Computed values

We ran rev-vdW-DF2 on the band of the O-H stretch of hydrogen-bonded OH bonded to Si (the higher in wavenumber of 2 such; one mode per cell) at the reacting site after the step O-Ru(EtCp)* + N2H4 → O-Ru(NHNH2)* + EtCpH (earlier: Ru(EtCp)(dmpd) binds at O-H and loses dmpd as Hdmpd; dmpd = 2,4-dimethylpentadienyl) on Q³ α-cristobalite SiO2(101) surface (4.9 SiOH nm⁻²) (1.6 nm² cell) (remark: such values missed their lab check in r2SCAN+rVV10; the product may have lower forms) and found that its harmonic wavenumber is 3337 cm-1. When a gain peak (mostly the antisymmetric N-H stretch of weakly hydrogen-bonded NH2 bonded to Si) in the infrared difference spectrum (after less before, reacting groups only, field normal to the surface, 20 cm-1 line width) of the step N-H* + SiPh(OMe)3 → N-SiPh(OMe)2* + MeOH on β-Si3N4(0001) surface terminated with 6.0 NH2 and 6.0 NH per nm² (1.5 nm² cell) is calculated with r2SCAN+rVV10 (remark: such values missed their lab check in r2SCAN+rVV10; the product may have lower forms), the harmonic wavenumber is 3586 cm-1. When the band of the bend of OH bonded to Ga and In (mixed with the Hf-O stretch of OH bonded to Hf and In; the lower in wavenumber of 2 such; one mode per cell) at the reacting site before the step O-H* + O-HfCl3* → (O)2HfCl2* + HCl (earlier: HfCl4 binds at O-H and loses Cl as HCl) on OH-terminated amorphous InGaZnO4 (6.9 OH nm⁻²) (1.2 nm² cell) is calculated with r2SCAN+rVV10 (remark: such values missed their lab check in r2SCAN+rVV10; one small patch, and a learned potential made the glass), the harmonic wavenumber is 578 cm-1. When Zr on Hf's site next to interstitial H in HfO2 (Pca21) (charge -1, C1 symmetry, local vibrational mode: the 3rd highest of 3) is calculated with RPBE at r2SCAN's lattice, the harmonic wavenumber is 1067 cm-1.